Simulation summary

Compound & Space group & Case & Functional & Remark & Result \\
\hline
(101) NiAgIn₄ surface & No. 123 & slab: large & the study of adsorption in HSE06+D4 (starting from r2SCAN's structures) & - & adsorption energy of H by HSE06+D4 -0.231 eV; adsorption energy of CO by HSE06+D4 -1.30 eV; adsorption energy of H less that of CO by HSE06+D4 1.07 eV \\
(010) BaPbTi₂O₆ surface & No. 38 & - & the study of adsorption in HSE06+D4 (starting from r2SCAN's structures) & - & adsorption energy of H by HSE06+D4 0.31 eV \\
zinc-blende ZnS & F-43m & (100) surface, slab: large & the study of adsorption in HSE06+D4 (starting from r2SCAN's structures) & - & adsorption energy of H by HSE06+D4 1.80 eV \\
(100) olivine-type Mg₂SiS₄ surface & - & - & the study of adsorption in HSE06+D4 (starting from r2SCAN's structures) & - & adsorption energy of H by HSE06+D4 2.15 eV \\
(111) NbCuGe surface & No. 129 & - & the study of adsorption in HSE06+D4 (starting from r2SCAN's structures) & - & adsorption energy of H by HSE06+D4 -0.77 eV; adsorption energy of CO by HSE06+D4 -1.59 eV; adsorption energy of H less that of CO by HSE06+D4 0.81 eV \\
Hf3AlN & Cmcm & (130) surface & the study of adsorption in HSE06+D4 (starting from r2SCAN's structures) & - & adsorption energy of H by HSE06+D4 -1.42 eV \\
Ta4CN & C2/m & (111) surface & the study of adsorption in HSE06+D4 (starting from r2SCAN's structures) & - & adsorption energy of H by HSE06+D4 -1.22 eV; adsorption energy of N by HSE06+D4 -2.66 eV; adsorption energy of H less that of N by HSE06+D4 1.45 eV \\
Ba2Zn3Ge5 & Ibam & (101) surface & the study of adsorption in HSE06+D4 (starting from r2SCAN's structures) & - & adsorption energy of H by HSE06+D4 -0.24 eV \\
(001) stannite Cu₂MgSnS₄ surface & - & - & the study of adsorption in HSE06+D4 (starting from r2SCAN+rVV10's structures) & - & adsorption energy of H by HSE06+D4 1.08 eV \\
(001) Ti₄NbC₄ surface & No. 87 & - & the study of adsorption in HSE06+D4 (starting from r2SCAN's structures) & - & adsorption energy of H by HSE06+D4 -1.19 eV; adsorption energy of N by HSE06+D4 -3.25 eV; adsorption energy of H less that of N by HSE06+D4 2.06 eV \\
(010) ordered CdTe₀.₂₅Se₀.₇₅ surface & No. 25 & - & the study of adsorption in HSE06+D4 (starting from r2SCAN's structures) & at this coverage & adsorption energy of H by HSE06+D4 0.80 eV \\
(001) Ca₄Au₃Ga surface & No. 25 & - & the study of adsorption in HSE06+D4 (starting from r2SCAN's structures) & on one of two sides that nearly tie & adsorption energy of H by HSE06+D4 -0.33 eV; adsorption energy of H less that of CO by HSE06+D4 0.58 eV \\
Ti2AlN & P63/mmc & (10-10) surface & the study of adsorption in HSE06+D4 (starting from r2SCAN's structures) & - & adsorption energy of H by HSE06+D4 -0.95 eV; adsorption energy of N by HSE06+D4 -2.06 eV; adsorption energy of H less that of N by HSE06+D4 1.11 eV \\
(001) ZrTi₂Ge surface & No. 63 & - & the study of adsorption in HSE06+D4 (starting from r2SCAN's structures) & - & adsorption energy of H by HSE06+D4 -1.46 eV \\
(100) Ti₅SiSb₂ surface & No. 140 & - & the study of adsorption in HSE06+D4 (starting from r2SCAN's structures) & - & adsorption energy of H by HSE06+D4 -1.39 eV; adsorption energy of CO by HSE06+D4 -3.60 eV; adsorption energy of H less that of CO by HSE06+D4 2.21 eV \\
Sn2Te3 & R-3m & (0001) surface & the study of adsorption in HSE06+D4 (starting from r2SCAN's structures) & - & adsorption energy of H by HSE06+D4 0.66 eV \\
(102) Cu₂BeSiTe₄ surface & No. 121 & slab: large & the study of adsorption in HSE06+D4 (starting from r2SCAN+rVV10's structures) & at this coverage & adsorption energy of H by HSE06+D4 -0.65 eV \\
(0001) AlGeTe surface & No. 166 & - & the study of adsorption in HSE06+D4 (starting from r2SCAN+rVV10's structures) & at this coverage & adsorption energy of H by HSE06+D4 1.32 eV \\
(011) Zr₂SiAs₃ surface & No. 31 & - & the study of adsorption in HSE06+D4 (starting from r2SCAN's structures) & on one of two sides that nearly tie & adsorption energy of H by HSE06+D4 -0.74 eV \\
(011̄2) alpha-AgAlO₂ surface & - & - & the study of adsorption in HSE06+D4 (starting from r2SCAN's structures) & at this coverage & adsorption energy of H by HSE06+D4 0.641 eV \\
Hf4NiN2 & Cmcm & (130) surface & the study of adsorption in HSE06+D4 (starting from r2SCAN's structures) & - & adsorption energy of H by HSE06+D4 -1.35 eV; adsorption energy of S by HSE06+D4 -3.95 eV; adsorption energy of H less that of S by HSE06+D4 2.60 eV \\
(0001) Zr₃Al₃C₅ surface & No. 194 & - & the study of adsorption in HSE06+D4 (starting from r2SCAN's structures) & on one of two sides that nearly tie & adsorption energy of H by HSE06+D4 -1.12 eV \\
Ag6AuSn & Pmm2 & (001) surface & the study of adsorption in HSE06+D4 (starting from r2SCAN+rVV10's structures) & - & adsorption energy of H by HSE06+D4 0.00 eV \\
(101) Y₃ZnN surface & No. 62 & - & the study of adsorption in HSE06+D4 (starting from r2SCAN's structures) & - & adsorption energy of H by HSE06+D4 -1.19 eV \\
(110) Mo₃Ge surface & No. 133 & - & the study of adsorption in HSE06+D4 (starting from r2SCAN's structures) & - & adsorption energy of H by HSE06+D4 -0.86 eV; adsorption energy of N by HSE06+D4 -0.81 eV; adsorption energy of H less that of N by HSE06+D4 -0.04 eV \\
Pb3Bi2Te6 & R-3m & (0001) surface & the study of adsorption in HSE06+D4 (starting from r2SCAN+rVV10's structures) & - & adsorption energy of H by HSE06+D4 1.21 eV \\
(100) SrInAlTe₄ surface & No. 125 & - & the study of adsorption in HSE06+D4 (starting from r2SCAN's structures) & at this coverage & adsorption energy of H by HSE06+D4 1.25 eV \\
(110) Ta₂MnOs surface & No. 225 & - & the study of adsorption in HSE06+D4 (starting from r2SCAN's structures) & - & adsorption energy of H by HSE06+D4 -1.15 eV \\
(001) Cu₂MgSnTe₄ surface & No. 121 & - & the study of adsorption in HSE06+D4 (starting from r2SCAN+rVV10's structures) & at this coverage & adsorption energy of H by HSE06+D4 1.20 eV \\
Ni5Be3 & P4/mmm & (104) surface & the study of adsorption in HSE06+D4 (starting from r2SCAN's structures) & - & adsorption energy of H by HSE06+D4 -0.94 eV \\
(510) Dy₁₃Tl₂ surface & No. 12 & - & the study of adsorption in HSE06+D4 (starting from r2SCAN's structures) & - & adsorption energy of H by HSE06+D4 -1.32 eV \\
CdZnTe2 & I-42d & (102) surface & the study of adsorption in HSE06+D4 (starting from r2SCAN's structures) & - & adsorption energy of H by HSE06+D4 1.68 eV \\